Crystal & Space group & Method & Remark & Formation energy per atom [eV/atom] & experimental value \\
\hline
alpha-silicon nitride & P31c, No. 159 & DFT (r2SCAN) & doubtful: it includes the strain energy of another functional's geometry & -1.3 & formation enthalpy = -850.9 kJ/mol, or -1.26 eV/atom (α) \\